Calculated properties

DFT (LDA) predicts that Cr2MoCo5 in Cmmm (remark: doubtful: it includes the strain energy of another functional's geometry) has an alloy formation enthalpy from the Cmmm parent compounds Cr3Co5 and Mo3Co5 of -95.28 meV/atom.